Simulation summary

| compound | system | theory | remark | result |
|---|---|---|---|---|
| NiBi2 on 3C-SiC(001) | - | r2SCAN with HSE06 band edges | this method failed its lab check | Φ$_{Bn}$ 0.67 eV; Φ$_{Bp}$ 1.55 eV |
| PtTe/AlGaN$_2$(0001) interface | - | r²SCAN | - | areal energy density of the interface 0.93 J/m² |
| O_i at the CoSi$_2$(001)/Si(001) interface, 7-fold model | at a coverage of 0.84 × 10¹⁴ atoms cm⁻² | r²SCAN | another sort of site lies lower; an idealized interface; this method failed its lab check | Schottky barrier height change for electrons relative to the clean interface 0.01 eV |
| Ti3SiC2 on InP(110) | - | r2SCAN with HSE06 band edges | this method failed a lab check: a barrier's change between two contacts on one III–V crystal; this method failed a lab check: a barrier's change between two nitrides or other such compounds on Si or Ge | Φ$_{Bn}$ 0.08 eV; Φ$_{Bp}$ 1.26 eV |
| t-HfO$_2$(101) with an orthorhombic BaPdS$_2$(110) overlayer | - | r2SCAN+rVV10 with HSE06 band edges | - | valence band offset E$_v$(film) − E$_v$(substrate) 3.02 eV; conduction band offset E$_c$(film) − E$_c$(substrate) -2.08 eV |
| TiC/GaN(10-10) interface | - | r2SCAN with HSE06 band edges | this method failed its lab check | Φ$_{Bn}$ 0.77 eV; Φ$_{Bp}$ 2.38 eV |
| amorphous Hf0.7Dy0.3O1.85 on 4H-SiC | - | r2SCAN with hybrid band edges | a learned potential made the glass; this method failed a lab check: barrier for electrons; 4f levels left out | electron injection barrier 0.754 eV |
| rhombohedral GeSb$_2$Te$_4$(0001) with a cubic GaP(110) overlayer | - | r2SCAN+rVV10 with HSE06 band edges | - | valence band offset E$_v$(film) − E$_v$(substrate) -0.74 eV |
| orthorhombic AlGaN$_2$(010) [wurtzite (10-10)]/post-perovskite CaPtO$_3$(001) | - | r2SCAN+rVV10 | - | shortest nearest-neighbour distance across the interface 1.89 angstrom |
| β-Al1.25Ga0.75O3/β-AlGaO3 on β-Al0.5Ga1.5O3(−201) | - | a dielectric-dependent hybrid+SOC | this method failed a lab check: barrier for holes | valence band offset E$_v$(first layer) − E$_v$(second layer) -0.089 eV |
| I-42d ZnGeAs2(100) on P-4m2 InGaAs2(001) [zincblende (100)], fit 3 | - | r2SCAN+rVV10 | not checked against measurements | valence band offset E$_v$(film) − E$_v$(substrate) 0.09 eV; conduction band offset E$_c$(film) − E$_c$(substrate) 0.45 eV |
| monoclinic ZnAs$_2$(100)/orthorhombic SiS$_2$(010) | - | r2SCAN+rVV10 | - | separation work 0.27 J/m²; shortest nearest-neighbour distance across the interface 3.08 angstrom; interfacial dipole energy 0.13 eV |
| matlockite-type BaHBr(001) with a cubic InAs(110) overlayer | - | r2SCAN+rVV10 with HSE06 band edges | - | valence band offset E$_v$(film) − E$_v$(substrate) 1.16 eV; conduction band offset E$_c$(film) − E$_c$(substrate) -2.63 eV |
| Zr-terminated ZrB$_2$(0001)–Zn(0001) interface | - | r2SCAN+rVV10 | - | ideal work of separation (W$_{sep}$) 3.35 J/m²; adhesion work (no more than twice the surface energy of the metal) 1.15 J/m²; angle of contact 0 degrees; separation between the metal and substrate slabs 2.24 angstrom |
| Immm K2PtS2(011) on Fm-3m SrF2(111) | - | r2SCAN+rVV10 with HSE06 band edges | - | valence band offset E$_v$(film) − E$_v$(substrate) 5.22 eV; conduction band offset E$_c$(film) − E$_c$(substrate) -1.44 eV |
| tetragonal CdZnTe$_2$(112) [zincblende (110)] with a cubic CdTe(110) overlayer, coincidence cell 2 | - | r2SCAN+rVV10 with dielectric-dependent hybrid r2SCAN band edges | not checked against measurements | valence band offset E$_v$(film) − E$_v$(substrate) -0.10 eV; conduction band offset E$_c$(film) − E$_c$(substrate) -0.29 eV |
| a-Ho$_{0.7}$Tb$_{0.3}$O$_{1.5}$/GaN interface | - | r²SCAN | a learned potential made the glass | volumetric mass density of the gate dielectric 8.391 g/cc; gate dielectric optical permittivity ε$_{opt}$ 3.852 |
| cubic K$_2$Pt(110)/cubic Cs$_2$PbCl$_6$(110) | - | r2SCAN+rVV10 | - | separation work 1.44 J/m²; shortest nearest-neighbour distance across the interface 2.25 angstrom; interfacial dipole energy -2.42 eV |
| V3Ge on Si(110) | - | r²SCAN | - | areal energy density of the interface 0.20 J/m² |
| hexagonal AuSn(10-11)/cubic MgSe$_2$(100) | - | r2SCAN+rVV10 | this method failed a lab check: work of separation | separation work 0.69 J/m² |
| As in place of Si at the interface of Er3Si5(0001) on Si(111) | 1.3×10¹⁴ per cm² | r²SCAN | a lone dopant may differ; an idealized interface; this method failed its lab check | n-type Schottky barrier height 0.10 eV; p-type Schottky barrier height 0.68 eV |
| ZrSSe/In2Se3-up van der Waals heterostructure | - | r2SCAN+rVV10 | - | interlayer binding energy 13.74 meV/Å²; separation between the two sheets 3.393 angstrom; interface dipole potential step 0.018 eV |
| crystalline Nb$_3$TiC$_4$/a-Al$_2$O$_3$ interface, interfacial oxygen 7 nm⁻² | - | r²SCAN | a learned potential made the glass; this method failed its lab check | effective work function of the metal on the dielectric 4.721 eV |
| orthorhombic Rh$_2$O$_3$(100)/wurtzite-derived Zn$_2$PN$_3$(100) | - | r2SCAN+rVV10 | - | separation work 3.08 J/m²; shortest nearest-neighbour distance across the interface 1.96 angstrom; interfacial dipole energy 0.75 eV |
| Dy/Ga$_2$AsP(001) interface | - | r²SCAN | - | areal energy density of the interface -3.53 J/m² |
| In0.8125Al0.1875P/In0.9375Ga0.0625P on In0.8125Al0.1875P(001) | - | HSE06+SOC | - | conduction band offset E$_c$(second layer) − E$_c$(first layer) -0.252 eV; valence band offset E$_v$(first layer) − E$_v$(second layer) -0.144 eV; calculated E$_g$(first layer) 1.822 eV; calculated E$_g$(second layer) 1.426 eV |
| P63/m Ba4Ta2O9(10-10) on Pnma LaLuO3(001) | - | r2SCAN+rVV10 | - | separation work 0.70 J/m²; shortest nearest-neighbour distance across the interface 2.37 angstrom; interfacial dipole energy -0.73 eV |
| RhTe$_2$/Si(110) interface | - | r2SCAN with HSE06 band edges | this method failed its lab check | Φ$_{Bn}$ 0.57 eV; Φ$_{Bp}$ 0.55 eV |
| orthorhombic YFeO$_3$(110) with a tetragonal SrCu$_2$O$_2$(100) overlayer | - | r2SCAN+rVV10 with HSE06 band edges | - | valence band offset E$_v$(film) − E$_v$(substrate) 1.74 eV; conduction band offset E$_c$(film) − E$_c$(substrate) 1.21 eV |
| Hg$_{0.125}$Zn$_{0.875}$S$_{0.1875}$Se$_{0.8125}$/CdS heterostructure, pseudomorphic on GaAs(001) | - | HSE06+SOC | - | conduction band offset E$_c$(second layer) − E$_c$(first layer) -0.522 eV; valence band offset E$_v$(first layer) − E$_v$(second layer) 0.578 eV; calculated E$_g$(first layer) 1.986 eV; calculated E$_g$(second layer) 2.043 eV |
| CsCl-type HoRh(110)/rhombohedral KErS$_2$(10-14) | - | r2SCAN+rVV10 | - | shortest nearest-neighbour distance across the interface 2.42 angstrom; interfacial dipole energy 1.32 eV |
| P-3m1 MgO2H2(0001) on Pn-3m Cu2O(111) | - | r2SCAN+rVV10 with HSE06 band edges | - | valence band offset E$_v$(film) − E$_v$(substrate) -2.91 eV; conduction band offset E$_c$(film) − E$_c$(substrate) 1.68 eV |